Compound & Space group & Case & Method & Remark & Result \\
\hline
rock-salt GeC & Fm-3m & (001) surface, 6.5 Å film & DFT-PBEsol & - & specific surface energy 0.9 J/m^2 \\
BiSbSe$_2$Te & R3m & 2D sheet, 3-layer slab & PBE+D3(BJ) & - & cleavage energy E$_{cl}$ 0.4 J/m^2 \\
tetragonal SrC2 & I4/mmm & La substituting for Sr, 1 in 8 & rVV10 & - & substitutional energy -0.2 eV \\
Fe$_5$Ni$_2$ & C2/m & - & DFT-PBEsol & - & ΔE$_f$ 0.1 eV per atom \\
Mg$_3$Zn$_4$O$_7$ & R3m & neutral $\mathrm{V_{Mg}}$ defect (site 1 of 3), cell size N$_{atoms}$ = 42 & DFT-PBE & - & cell spin magnetic moment 1.957 Bohr magnetons; max. atomic spin moment m$_s$ 0.328 Bohr magnetons \\
(100) YAlO$_3$ surface & Pnma & 10.7 Å slab & DFT-PBEsol & - & specific surface energy 1.6 J/m^2 \\
NiSi & Pmmn & neutral $\mathrm{V_{Si}}$ defect, 32-atom cell, Ni-rich growth conditions & MACE-MPA-0 (machine-learned potential) & doubtful: it relaxed to a cell whose proportions differ from the given one's by over 8% & formation enthalpy 0.4 eV \\
Mo & Im-3m & - & DFT (LDA) & - & density of electronic states g(E) within roughly 0.2 eV on either side of the Fermi level 0.644 states/eV per atom; mean Fermi velocity ⟨v$_F$⟩ 7.671 10⁵ m/s \\